A neutral Cd vacancy (site 1 of 6) in Cd3ZnS4 (P3m1) (48-atom cell) was studied in WC (remark: doubtful: the moment doesn't fit the electron count, so bands are partly filled on this k-mesh), where its net spin magnetic moment per cell equals 0.662 μ_B and its maximum atom-resolved spin moment equals 0.128 μ_B.
The point defect O_H (site 1 of 3) in orthorhombic Rb₄FrH₅ (Immm, #71) (1 in 15) was studied in DFT-r2SCAN, where its net spin magnetic moment per cell equals 1 μ_B and its maximum atom-resolved spin moment equals 0.842 μ_B.
Within AM05, the point defect Sn_Sb in trigonal Ca₂RaSb₂ (P3̄m1, #164) (1 in 12) is found to have a net spin magnetic moment per cell of 1 μ_B and a maximum atom-resolved spin moment of 0.336 μ_B.
The point defect W_Mg in bridgmanite (MgSiO₃) (Pnma, #62) (1 in 8) was studied in mBEEF, where its net spin magnetic moment per cell equals 1.999 μ_B and its maximum atom-resolved spin moment equals 1.573 μ_B.